Calculated properties

- Zn–Te bond cleavage in Zn(OH)(H₂O)₂-TeH (a cluster model of ZnTe) by OH⁻ in aqueous solution, extra explicit H2O: 3, etchant: 1 mol/L, reaction type: hydrolysis: LC-ωPBE-D3(BJ)/SMD//B3LYP-D4 (remark: this method missed its lab check; the change with temperature is unreliable; the metal has fewer neighbors than in many solids, so may react far more easily than its film; the metal may hold too few waters; ωB97M-V's barriers on metals are below measured ones) log10 of the Eyring rate per bond in s⁻¹ (80 °C, 1 mol/L of etchant) 6.6
- Si–N bond cleavage in SiF₃-N(CH₃)₂ (a cluster model of SiCN) by F⁻ in aqueous solution, 3 extra explicit H2O, [etchant] = 1 M, associative pathway: PBE0-D3(BJ)/SMD//B3LYP-D4 (remark: this method missed its lab check; the change with temperature is unreliable; rough, as its top isn't a saddle; ωB97M-V's Si-N barriers are far below those from measured etch rates) log10 of the Eyring rate per bond in s⁻¹ (80 °C, 1 mol/L of etchant) 5.2
- the aqueous cleavage of the Ti-O bond of TiF3-OTi(OH)3 (a cluster model of TiO2) by HCl, 3 further explicit waters, etchant at 1 mol/L, its parts already together, a path on which the metal first binds the new group: PBE0-D3(BJ)/SMD//B3LYP-D4 (remark: this method missed its lab check; the metal has fewer neighbors than in many solids, so may react far more easily than its film; the metal may hold too few waters; ωB97M-V's barriers on metals are below measured ones; forms with a further bridge, which can be much lower, were left out) log10 of the Eyring rate per bond in s⁻¹ (25 °C, 1 mol/L of preassociated etchant) 2.6
- aqueous cleavage of the Si-Si bond of SiHF-Si on an edge of a ten-atom cage cut from silicon and capped with H, as on a (100) face (a cluster model of silicon) by acid hydrolysis with H3O⁺, 3 extra explicit H2O, [etchant] = 1 M, associative pathway: LC-ωPBE-D3(BJ)/SMD//B3LYP-D4 (remark: this method missed its lab check; the change with temperature is unreliable; probably too high, as the hydronium must stay beside the bond) log10 of the Eyring rate per bond in s⁻¹ (80 °C, 1 mol/L of etchant) -13.9, log10 of the Eyring rate per bond in s⁻¹ (160 °C, 1 mol/L of etchant) -11.0
- H₃PO₄-mediated Si–N bond cleavage in the Si(OH)₃-NHSiH₃ cluster model of SiN_x in water, no additional explicit H2O molecules, 1 mol/L etchant, associative route: LC-ωPBE-D3(BJ)/SMD//B3LYP-D4 (remark: this method missed its lab check; the change with temperature is unreliable; ωB97M-V's Si-N barriers are far below those from measured etch rates) log10 of the Eyring rate per bond in s⁻¹ (80 °C, 1 mol/L of etchant) 7.1, log10 of the Eyring rate per bond in s⁻¹ (160 °C, 1 mol/L of etchant) 6.5
- rupture of the Si–N bond of Si(NHSiH₃)(NH₂)₂-NH₂ (a molecular model of silicon nitride) by the HF₂⁻ anion together with the NH₄⁺ cation in water, 3 more waters included explicitly, 1 mol dm⁻³ etchant with its components already associated, proceeds associatively: LC-ωPBE-D3(BJ)/SMD//B3LYP-D4 (remark: this method missed its lab check; the change with temperature is unreliable; ωB97M-V's Si-N barriers are far below those from measured etch rates) log10 of the Eyring rate per bond in s⁻¹ (80 °C, 1 mol/L of preassociated etchant) 8.3
- water-induced Si–Br bond scission in the Si(SiH₃)₃–Br cluster model of post-halogen-etch Si in aqueous media, in neat water with 2 additional explicit waters, associative route: ωB97M-V/C-PCM//B3LYP-D4 (remark: this method missed its lab check; the change with temperature is unreliable; rough, as its top isn't a saddle) log10 of the Eyring rate per bond in s⁻¹ (80 °C, in pure water) 7.2, log10 of the Eyring rate per bond in s⁻¹ (160 °C, in pure water) 6.9
- H₃PO₄-mediated Sc–O bond scission in the Sc₂O₃ model cluster Sc(OH)F(H₂O)-OSc(OH)₂(H₂O) in water, 3 additional explicit waters, etchant concentration 1 mol/L, via initial coordination of the entering group to the metal: ωB97M-V/C-PCM//B3LYP-D4 (remark: this method missed its lab check; the change with temperature is unreliable; the metal has fewer neighbors than in many solids, so may react far more easily than its film; the metal may hold too few waters; ωB97M-V's barriers on metals are below measured ones; forms with a further bridge, which can be much lower, were left out) log10 of the Eyring rate per bond in s⁻¹ (80 °C, 1 mol/L of etchant) 3.4, log10 of the Eyring rate per bond in s⁻¹ (160 °C, 1 mol/L of etchant) 5.0